Calculated properties

1. monoclinic ordered In<sub>0.8</sub>Ga<sub>0.2</sub>As<sub>0.4</sub>Sb<sub>0.6</sub> (Cm): PBE+D3(BJ) formation enthalpy -0.11 eV atom⁻¹
2. AlBiO4 (P-421m): BLYP (remark: doubtful: it includes the strain energy of another functional's geometry) formation enthalpy -1.46 eV atom⁻¹